{"formula": "intermetallic YHf2Sn", "sg": "#63", "xc": "r²SCAN", "net magnetization [T]": 0.016, "spin polarization at E_F [%]": 46}
{"formula": "lithium thorium tin bromide Li2ThSnBr8", "sg": "#2", "xc": "r2SCAN+rVV10", "average Li Bader charge [e]": 0.90, "average Th Bader charge [e]": 2.45, "average Sn Bader charge [e]": 1.22, "average Br Bader charge [e]": -0.68}
{"formula": "cesium thallium titanium chloride CsTlTiCl6", "sg": "#149", "xc": "r2SCAN+rVV10", "formation energy [eV atom⁻¹]": -1.8}
{"formula": "manganese copper antimonide MnCuSb2", "sg": "#38", "xc": "r²SCAN", "average Bader volume of Mn [Å3]": 12.9, "average Bader volume of Cu [Å3]": 14.3, "average Bader volume of Sb [Å3]": 25.3}
{"formula": "zinc manganese oxide ZnMnO3", "sg": "#12", "xc": "r2SCAN+U shifted to the HSE06 gap", "principal index of refraction at λ = 589 nm with vibration direction 27° from c": 2.49, "RI at 589 nm (along b)": 2.55, "principal refractive index at 589 nm (12° from a)": 2.61}
{"formula": "potassium thallium palladium bromide KTlPdBr4", "sg": "#47", "xc": "r2SCAN+rVV10 shifted to the HSE06 gap", "n(0)": 1.99, "ε_inf": 3.96, "index of refraction at 589 nm": 2.08, "birefringence in the long-wavelength limit": 0.254, "birefringence at 589 nm": 0.326, "direct absorption onset at α = 1 μm⁻¹ [eV]": 3.14}
{"formula": "Na2NpF6", "sg": "P321", "xc": "r2SCAN+U", "principal component of the electric field gradient at the sodium site [×10²¹ V/m²]": 0.83, "asymmetry parameter η of the Na EFG tensor": 0.10, "unsigned quadrupole coupling constant (QCC) of Na [MHz]": 2.09, "position of the highest-frequency peak in the sodium NQR spectrum [MHz]": 1.05}
{"formula": "intermetallic SrMgSn", "sg": "#129", "xc": "r²SCAN", "stiffness coefficient c11 [GPa]": 83.1, "stiffness coefficient c12 [GPa]": 11.8, "stiffness coefficient c13 [GPa]": 23.8, "stiffness coefficient c33 [GPa]": 63.5, "stiffness coefficient c44 [GPa]": 28.3, "stiffness coefficient c66 [GPa]": 30.4}